| Crystal | Space group | Functional | Result | experimental value |
|---|---|---|---|---|
| TlZnLa | No. 194 | r²SCAN | CIELAB lightness L* 77; CIE a* 0.00; b* 4; C* (CIELAB color) 4 | - |
| C10H10Cu3N4O12 | No. 14 | r²SCAN+rVV10 shifted to the HSE06 gap | refractive index at 589 nm at 8° to the c axis 1.55; refractive index for 589 nm light polarised parallel to the b-axis 1.94; refractive index n for 589 nm light polarised nearly normal to the b–c plane 1.98 | - |
| TlYFeCl6 | C2 | r²SCAN+U+rVV10 | Fe–Cl nearest-neighbor distance 2.49 Å; Y–Cl nearest-neighbor distance 2.63 Å; Tl–Cl nearest-neighbor distance 3.14 Å | - |
| C4H8CdO6 | P21/c | r²SCAN+rVV10 | mdh* 6.1 m0; effective density of states in the valence band at 300 K 3.8e+20 cm⁻³; energy separation between the two highest valence bands 0.00 eV | - |
| Fe2CaP2 | No. 139 | HSE | calculated energy band gap 0.0 eV | - |
| Ni13Al4Sb2Si2O28 | C2/m | r²SCAN+U | electron density-of-states effective mass 1.3 m0; effective DOS Nc (T = 300 K) 3.7e+19 cm⁻³; E(next same-spin CB) − E(lowest CB) 0.08 eV; energy separation to the opposite-spin conduction band minimum 0.15 eV; effective mass of holes 10 m0; mdh* 6.1 m0 | - |
| K4Au2SbP | Amm2 | r²SCAN+rVV10 | electron effective mass along the a axis 0.17 m0; effective mass of electrons along the crystallographic b axis 0.66 m0; electron effective mass along c 0.77 m0 | - |
| IrSi4P4 | No. 1 | r²SCAN | R at λ = 450 nm 39 %; R at λ = 550 nm 28 %; R at λ = 633 nm 23 %; R at λ = 650 nm 22 % | - |
| PtCuSbO6 | No. 15 | r²SCAN+U | calculated minimum direct band gap 0.22 eV; calculated band gap in the presence of spin-orbit coupling 0.00 eV | - |
| AlRu10Nb5B4 | No. 83 | r²SCAN | ρλ along the worst axis 52.1 ×10⁻¹⁶ Ω m² | - |
| SrB2F8 | No. 164 | r²SCAN+rVV10 | heat of formation -3.5 eV atom⁻¹ | SrB2F8 (phase not stated): formation enthalpy -921 kcal/mol (298 K) |
| Ti10BBi6 | No. 162 | r²SCAN | magnitude of the Bi quadrupole coupling constant 332 MHz; maximum bismuth nuclear quadrupole resonance (NQR) frequency 52.2 MHz | - |